Calculated properties

HSE predicts that the (001) face of BaSrCa2S4 [Imma] (S-terminated, with SrCa beneath, from the bulk band edges) has an E_vac − E_VBM of 5.37 eV. r²SCAN gives the (0001) surface of Rb2Mo3O9(SeO3) [P63] (ending in Se over RbO3, from the bulk band edges) an E_vac − E_VBM of 6.12 eV. HSE gives the (021) surface of MnF5 [P21] (ending in F (out of MnF4) over half a plane of F, half a plane of F, Mn (out of MnF), half a plane of F and F, from the bulk band edges) (remark: The electron affinity lies outside the usual range, so it may be wrong) an E_vac − E_VBM of 11.60 eV. r2SCAN+U predicts that the (001) face of MgV4O10 [P-1] (terminated by half a plane of Mg, with O beneath, from the bulk band edges) has an E_vac − E_VBM of 5.97 eV. HSE gives the (-112) face of ordered GeSe0.875S0.125 [P-1] (Se3S-terminated, with 4 Se beneath, from the bulk band edges) an E_vac − E_VBM of 5.44 eV. r²SCAN gives the (010) face of Sr2Al6O11 [Pnnm] (Sr-terminated, with SrO2 beneath, from the bulk band edges) an E_vac − E_VBM of 4.54 eV. HSE gives the (100) surface of GaAl3P4 [P-43m] (ending in Ga (out of GaAl) over 2 P, from the bulk band edges) an E_vac − E_VBM of 5.72 eV. HSE gives the (111) surface of Mg2Al4Si5O18 [Cccm] (ending in half a plane of O over MgO, from the bulk band edges) an E_vac − E_VBM of 8.87 eV. HSE predicts that the (100) surface of Pb2O3 [P21/c] (ending in Pb over O and O, from the bulk band edges) has an E_vac − E_VBM of 5.96 eV. HSE gives the (001) face of Ag2B2Se3S [C2] (Se-terminated, with B beneath, from the bulk band edges) an E_vac − E_VBM of 6.05 eV. r²SCAN predicts that the (001) face of La3GaOS5 [Pnma] (GaS-terminated, with S and La beneath, from the bulk band edges) has an E_vac − E_VBM of 6.68 eV. r2SCAN+U gives the (0001) surface of NiInGaF6 [P312] (ending in half a plane of In over 3 F, from the bulk band edges) an E_vac − E_VBM of 6.14 eV. HSE predicts that the (011) face of nickel molybdate (NiMoO4) [Cmcm] (terminated by 3 O, with O beneath, from the bulk band edges) has an E_vac − E_VBM of 8.88 eV. r2SCAN+rVV10 gives the (011) face of thallium tetrathiophosphate (Tl3PS4) [Pnma] (S-terminated, with Tl beneath, from the bulk band edges) an E_vac − E_VBM of 5.52 eV. HSE gives the (01-12) face of ordered Zr0.5Ti0.5F3 [R-3m] (F-terminated, with ZrTiF4 beneath, from the bulk band edges) an E_vac − E_VBM of 4.43 eV. r2SCAN+rVV10 gives the (310) surface of K2AuSb [Cmcm] (ending in Sb over 2 K, from the bulk band edges) an E_vac − E_VBM of 2.96 eV. r²SCAN gives the (110) surface of Cd2BeO3 [Cmc21] (ending in O over CdBeO, from the bulk band edges) an E_vac − E_VBM of 6.34 eV. r²SCAN predicts that the (010) face of LiNdTi2O6 [Pmc2_1] (terminated by 2 O, with O and Li beneath, from the bulk band edges) (remark: 4f levels left out) has an E_vac − E_VBM of 7.08 eV. HSE gives the (111) face of TlHgAsS3 [Cmce] (terminated by S (out of TlS), with Hg, S, As (out of AsS), S (out of AsS), As (out of AsS), S, Hg, S (out of AsS), Tl, Tl (out of TlS) and S beneath, from the bulk band edges) an E_vac − E_VBM of 6.28 eV. HSE predicts that the (10-11) face of Ba3Sc2WO9 [P-3m1] (ScO2-terminated, with BaO beneath, from the bulk band edges) has an E_vac − E_VBM of 4.97 eV. r²SCAN gives the (01-11) surface of Ca10(PO4)6Te [P-3] (ending in O over Ca and O, from the bulk band edges) an E_vac − E_VBM of 4.59 eV. r2SCAN+U gives the (101) face of FeIn(AsO4)2 [I-4m2] (Fe-terminated, with 2 O beneath, from the bulk band edges) an E_vac − E_VBM of 7.95 eV. r2SCAN+rVV10 gives the (001) face of C12H16AgBF4N4O2 [P-4] (terminated by 2 H, with 2 H, 2 C, 2 H (out of H2N2), C2O, 2 H, 2 C, 2 N (out of H2N2), 2 F and AgB beneath, from the bulk band edges) an E_vac − E_VBM of 4.01 eV. HSE predicts that the (112) face of scheelite strontium tungstate [I4_1/a] (O-terminated, with O beneath, from the bulk band edges) has an E_vac − E_VBM of 8.47 eV. r²SCAN gives the (110) face of Cu2CdSiTeSe3 [Cm] (terminated by half a plane of Te, with Cd beneath, from the bulk band edges) an E_vac − E_VBM of 4.51 eV. r2SCAN+U gives the (101) surface of NiV2Te2O10 [P-1] (ending in O over half a plane of Te and O, from the bulk band edges) an E_vac − E_VBM of 6.74 eV. HSE predicts that the (101) face of AgNb3O8 [Ibam] (terminated by half a plane of O, with 2 O beneath, from the bulk band edges) has an E_vac − E_VBM of 7.85 eV. HSE gives the (101) surface of MgHgSi2As4 [I-4] (ending in half a plane of Hg over As, from the bulk band edges) an E_vac − E_VBM of 5.23 eV. r²SCAN gives the (010) face of Sr4Hf3SnO12 [P-1] (terminated by 2 O, with SrO beneath, from the bulk band edges) an E_vac − E_VBM of 6.61 eV. r²SCAN gives the (001) face of PrY3S6 [P2_1/m] (S-terminated, with YS beneath, from the bulk band edges) (remark: 4f levels left out) an E_vac − E_VBM of 5.20 eV. HSE gives the (11-20) surface of Sr7Zr(BO3)6 [R-3] (ending in O over half a plane of Sr and Sr, from the bulk band edges) an E_vac − E_VBM of 5.21 eV. r2SCAN+U gives the (010) face of Na2NiCrF7 [Imma] (terminated by Na (out of NaNiF), with 2 F beneath, from the bulk band edges) an E_vac − E_VBM of 5.24 eV.